{"formula": "amorphous indium zinc oxide with an atomic In:Zn ratio of 2:1", "case": "In atom (neighbours O at 2.05, 2.07, 2.09, 2.18 and 2.24 Å; nearest metal Zn at 2.90 Å; 2.28 Å from the defect) at an O vacancy (charge +2; the missing O was bonded to 4 In; nearest metals In at 2.1 Å, In at 2.3 Å, In at 2.5 Å, In at 2.6 Å and In at 3.3 Å)", "xc": "HSE06 on r²SCAN geometries", "remark": "such values missed their lab check, which had only other elements; a learned potential made the glass", "¹¹⁵In NMR quadrupolar coupling parameter C_Q [MHz]": -234, "electric field gradient asymmetry parameter": 0.13}
{"formula": "carbon-doped oxide (SiCOH) with one CH3 for every three Si (amorphous Si30C10O55H30 model)", "case": "reaction Si-CH3 + H2S → Si-SH + CH4 of one molecule with one Si-CH3 bond, at one 1.84 Å bond picked for a low transition state, with the attacked Si bonded to 3 O and 1 C, and the leaving C to 3 H and 1 Si at angles of 111°, 111° and 111° to the bond, in the product", "xc": "r²SCAN+rVV10", "remark": "the glass is a bond-switching model", "atoms-in-molecules (AIM) charge on the Si undergoing attack [e]": 3.14, "net Bader charge on the reacting molecule's S [e]": -0.68}
{"formula": "the reaction Ru(PhEt)(chd)* → Ru(cyclo[C(CH2CH2)CHCHCHCHCH])(chd)* + H* on Ru(10-15) precovered with 5.9 CO per nm²", "case": "1.69 nm² cell, PhEt: ethylbenzene, chd: 1,3-cyclohexadiene", "xc": "harmonic transition-state theory on r²SCAN+rVV10//rev-vdW-DF2", "remark": "the same calculation in rev-vdW-DF2 missed its lab check on clean surfaces' barriers; may be too fast, as any rise to the separated fragments isn't counted", "log10(reaction probability per collision from the gas) at 300 °C, site blocking by the layer ignored": 0.0}
{"formula": "hexagonal GaN", "case": "F_N–P_N pair, charge +2, Cs symmetry, local vibrational mode: the highest of 4, in a phonon gap", "xc": "RPBE at r²SCAN's lattice", "remark": "its lab check passed, but had no case like this", "harmonic wavenumber for a supercell of 72 lattice sites with single-k-point sampling [cm^-1]": 506}
{"formula": "monoclinic ZrO2", "sg": "P21/c", "case": "Mg_Zr–Y_Zr pair, charge 0, spin 1/2, about C1 symmetry, nucleus: O with 1 O at 1.32 Å, 1 Mg at 2.30 Å and 1 Zr at 2.32 Å, with the most spin", "xc": "r²SCAN on HSE06 geometries", "remark": "the sign means little, as η is near 1", "¹⁷O quadrupole coupling constant [MHz]": 14.6}
{"formula": "initially bare Mo(211), after adsorbing 6.2 N per nm²", "case": "0.97 nm² cell", "xc": "r²SCAN+rVV10", "remark": "from a provisional projection; r2SCAN+rVV10's magnetism here may be an artefact", "mean N-Mo ICOHP for added nitrogen bonded to 3 Mo [eV]": -5.41, "average N–Mo ICOBI of added N atoms coordinated to 3 Mo": 0.81}
{"formula": "crystalline BAs (F-43m) containing 3.12 Te_As impurities per hundred As sites (1.1×10²¹ cm⁻³)", "case": "periodic array of neutral dopants, at the undoped r2SCAN lattice, no spin-orbit coupling", "xc": "r²SCAN", "remark": "not checked against measurements", "EF − EC [eV]": 0.294}
{"formula": "La- and Ta-codoped o-Hf0.5Zr0.5O2 (Pca2₁), La at 6.25% and Ta at 6.25% of the cation sublattice", "case": "(001) film at 0% biaxial strain, one quasi-random Hf14Zr14La2Ta2O64 cell, uniform polarization reversal with oxygen crossing the cation planes, through Pbcm", "xc": "LDA", "remark": "not checked against measurements", "energy barrier to polarisation reversal, ΔEb [meV per formula unit]": 139.0, "energy of the polarization-reversed state with respect to the starting state, for a fixed dopant arrangement [meV per formula unit]": -0.2, "Ps = ΔP/2 along the c axis [μC/cm²]": 68.3}
{"formula": "a free-standing (100) film of 6 cation layers cut from non-polar orthorhombic (Pbcn) Hf0.5Zr0.5O2", "case": "indexed on a 4.9 × 5.7 × 5.2 Å cell, Hf and Zr in alternate planes, with 1 × (O replaced by 2 F) on each face per 30 Å² cell", "xc": "one-shot HSE06 on r²SCAN+rVV10 orbitals and geometries", "remark": "not checked against measurements; the bare film is only metastable", "reaction energy relative to the bare film per O replaced by 2 F, consuming HF and releasing H2O (negative if favorable) [eV]": -2.731, "change in ionization potential relative to the bare film (from the bulk VBM, averaged over both surfaces) [eV]": 0.76}
{"formula": "oxygen vacancy near the Al2O3/Ge(001) interface", "case": "6.0 Å into the amorphous Al2O3 from interface 1, the upper (001) face of Ge against Al2O3, at a site bonded to 3 Al", "xc": "HSE06", "remark": "one site in one model", "total spin magnetic moment (q = 0) [μ_B]": 0.00, "shortest Al–Al internuclear distance across the vacancy with defect charge q = 0 [Å]": 2.69}
{"formula": "Ag in place of one Si atom 2.8 Å below the Si/Ti-terminated C54-TiSi2(131) surface", "case": "axes a < b < c", "xc": "r²SCAN+rVV10 on rescaled rev-vdW-DF2 geometries", "remark": "the same calculation in rev-vdW-DF2 missed its lab check on pure metals", "substitution energy of Ag for Si relative to bulk Ag and bulk Si [eV]": 2.21, "segregation energy E_seg with respect to the same type of site at a depth of 4.6 Å (negative if this site is favoured) [eV]": -0.22}
{"formula": "the reaction CHCCHCHCCH2C* → CHCCHCHC* + CH2C* on Ir(100)", "xc": "r²SCAN+rVV10//rev-vdW-DF2", "remark": "not checked against measurements", "ΔrE for separately adsorbed species [eV]": 0.15}